Within HSEsol, NiAs-type magnesium polonide (space group P6₃/mmc) is found to have a magnetization M of 0.00 μB/atom.